{"formula": "Ca1 Cl4 K2", "sg": "#139", "xc": "DFT-LDA", "remark": "without LO-TO splitting", "highest-frequency Γ mode without LO–TO splitting [1/cm]": 344}
{"formula": "ScSnH5", "sg": "Immm", "xc": "PET-MAD-S 1.6 (machine-learned potential)", "remark": "without LO-TO splitting", "highest-frequency Γ mode without LO–TO splitting [1/cm]": 1811}
{"formula": "Br2 I1 In1", "sg": "#194", "xc": "GGA-PBEsol", "remark": "doubtful: it relaxed to a cell whose proportions differ from the given one's by over 8%; without LO-TO splitting", "highest-frequency Γ mode without LO–TO splitting [1/cm]": 201}
{"formula": "C10H24N2NiO6", "sg": "#5", "xc": "rVV10", "remark": "without LO-TO splitting", "highest-frequency Γ mode without LO–TO splitting [1/cm]": 3376}